First-principles data

Fe₂₂GaB₆ (Fm-3m) / r2SCAN meta-GGA / E_f -0.12 eV atom⁻¹
CoGeSb (P2₁/c) / r2SCAN meta-GGA / E_f 0.01 eV atom⁻¹
Cd₂GeSiAs₄ (I-42m) / r2SCAN meta-GGA / E_f -0.10 eV atom⁻¹
BiCu2O3 (P21/m) / r2SCAN+U+rVV10 / E_f -0.92 eV atom⁻¹
HfTa₂C₂ (Fddd) / r2SCAN meta-GGA / E_f -0.74 eV atom⁻¹
Mn₅In₂N₅ (I4/mmm) / r2SCAN meta-GGA / E_f -0.42 eV atom⁻¹
YBiSn₂O₇ (Imma) / r2SCANh / E_f -2.22 eV atom⁻¹
Mn₄AlSnBi₃ (Cm) / r2SCAN meta-GGA / E_f 0.01 eV atom⁻¹
Cu₂NiSi (P2₁/m) / r2SCAN meta-GGA / E_f -0.20 eV atom⁻¹
ThCu (Cmcm) / r2SCAN meta-GGA / E_f -0.12 eV atom⁻¹
Ti₂GeSi₃ (Pmma) / GGA-PBEsol / E_f -0.63 eV atom⁻¹
Sc₅ZnSb₃ (P6₃/mcm) / r2SCAN+rVV10 / E_f -0.88 eV atom⁻¹
Na₂Ni₃O₇ (P-1) / r2SCAN+U / E_f -1.08 eV atom⁻¹
ThCo₂Be₃Al₆ (P6/mmm) / r2SCAN meta-GGA / E_f -0.29 eV atom⁻¹
Ac₃Mg₃Ni₂Zn (P-62m) / GGA-PBEsol / E_f -0.20 eV atom⁻¹
SrMg₃Pt₂ (P6/mmm) / r2SCAN meta-GGA / E_f -0.67 eV atom⁻¹
Tl₃Zr₆N₄ (P-6m2) / r2SCAN meta-GGA / E_f -1.23 eV atom⁻¹
Ca₁₅ZnO₁₆ (P4₂/nmc) / r2SCAN0 / E_f -2.69 eV atom⁻¹
NaHgVO₄ (Imma) / r2SCAN+U / E_f -1.79 eV atom⁻¹
Ni₃V₂O₈ (P2₁/c) / r2SCAN+U / E_f -1.83 eV atom⁻¹
CsRbMn₂Zn₂As₄ (C222) / r2SCAN meta-GGA / E_f -0.55 eV atom⁻¹
AlSi₂C₂N (Cmc2₁) / r2SCAN+rVV10 / E_f -0.69 eV atom⁻¹
Sn₃O₄ (P4₂/mbc) / r2SCAN meta-GGA / E_f -1.56 eV atom⁻¹
TiRhAl₅ (P4/mmm) / r2SCAN meta-GGA / E_f -0.61 eV atom⁻¹
TaV₃C (Pnma) / r2SCAN meta-GGA / E_f -0.37 eV atom⁻¹
Sc2HfN3 (Immm) / r2SCAN meta-GGA / E_f -2.17 eV atom⁻¹
Ru₂MnSn (Cmcm) / r2SCAN meta-GGA / E_f -0.17 eV atom⁻¹
Ba₂La₃Pd₉P₇ (P-6) / r2SCAN+rVV10 / E_f -1.00 eV atom⁻¹
HoMoO₄Cl (C2/m) / r2SCAN meta-GGA / E_f -2.75 eV atom⁻¹
TlZr₂AsSe₂ (P-3m1) / r2SCAN+rVV10 / E_f -1.25 eV atom⁻¹
ScHf₆TaGe₁₆ (Cmm2) / r2SCAN meta-GGA / E_f -0.44 eV atom⁻¹
Ti₄C₂O (C2/m) / r2SCAN meta-GGA / E_f -1.40 eV atom⁻¹